First-principles data

| Compound | Space group | System | Theory | Isomeric shift of iridium referred to Ir metal [mm/s] |
|---|---|---|---|---|
| K3MgIr2O9 | P63/mmc | 193Ir Mössbauer spectrum | r2SCAN | 1.15 |
| IrAgZn6 | No. 25 | iridium-193 Mössbauer spectra | r2SCAN | -0.80 |